DFT results

Calculations on a neutral Cl vacancy in PbFCl (Pmmn) (under -2% of biaxial strain in the (100) plane, 24-atom cell) with DFT (LDA) yield a net magnetic moment of the simulation cell (spin only) of 0.973 μ_B and a maximum local spin moment of 0.089 μ_B.
With DFT (PBE), we obtain for a two-dimensional crystal of ZrHf2Se4STe an E_vac − E_VBM of 5.08 eV.
With DFT (r2SCAN), we obtain for YNbO4 (P2/c) (remark: doubtful: it includes the strain energy of another functional's geometry) a formation enthalpy of -3.40 eV/atom.
Calculations on In2AlSc4YN8 (No. 6) with DFT (PBEsol) yield a mean separation ⟨d⟩ between indium and its 6 closest neighbors of 2.296 Å and a mean separation ⟨d⟩ between aluminum and its 6 closest neighbors of 2.179 Å.